Simulation summary

GGA-PBEsol run on SrAg4AsSb [#160], tellurium incorporated on the arsenic sublattice (TeAs), 1 in every 4 substituted finished: a = 4.623 Å, length of lattice vector c = 24.56 Å, mean dopant-site bond length (CN = 4) = 2.866 Å, lattice volume change on a per-atom basis = 1.608 %